First-principles data

We ran DFT (r2SCAN) on an O atom (bonded to 1 Ga and 3 Zn at 1.86 to 2.05 Å) in low-density a-InGaZnO4 model with ρ = 4.75 g·cm⁻³ (defect-free quenched configuration #5) (remark: such values missed their lab check; a learned potential made the glass) and found that its ¹⁷O C_Q is -2.78 MHz and its quadrupolar asymmetry parameter η_Q is 0.42.
We ran HSE06 on r2SCAN geometries on an O atom (bonded to 2 In and 2 Zn at 2.02 to 2.26 Å) in amorphous In-Zn oxide (In:Zn = 1:5) (defect-free, quenched sample 2) (remark: such values missed their lab check; a learned potential made the glass) and found that its ¹⁷O C_Q is 3.35 MHz.